Compound & Symmetry & Method & Formation energy [eV per atom] \\
\hline
Ba7Ir2O12 & R32 & DFT-r2SCAN & -2.30 \\
Bi3S4 & R-3m & r²SCAN+D4 & -0.32 \\
gallium tantalate & Pbcn, No. 60 & DFT-r2SCAN & -2.67 \\
BiMgTaO$_{6}$ & P4$_{2}$nm, No. 102 & r²SCAN+rVV10 & -2.29 \\
SrLaAlGeO$_{6}$ & P4$_{2}$/mmc, No. 131 & DFT-r2SCAN & -3.06 \\
GdMg$_{11}$FeSi$_{11}$O$_{36}$ & P1, No. 1 & DFT-r2SCAN & -2.77 \\
Be$_{9}$(SeO$_{5}$)(SeO$_{4}$)$_{8}$ & P1, No. 1 & DFT-HSE06 & -1.29 \\
AcGe & Cmcm, No. 63 & DFT-r2SCAN & -0.80 \\
Si$_{4}$O$_{7}$ & P3$_{2}$, No. 145 & DFT-HSE06 & -2.70 \\
Al2SiS & I-42d & DFT-HSE06 & -0.43 \\
BaLaMgWO$_{5}$N & P1, No. 1 & DFT-r2SCAN & -2.78 \\
BaMg$_{3}$GaAlGe$_{2}$O$_{10}$Cl$_{2}$ & P2$_{1}$, No. 4 & DFT-HSE06 & -2.44 \\